Calculated properties

Bi₂MgO₅ (Pbca, #61), point defect Vac_Mg, reservoirs: phases into which the host would decompose by r2SCAN with HSE06 band edges (remark: further charges may be stable) => formation energy with Fermi level in mid gap 2.55 eV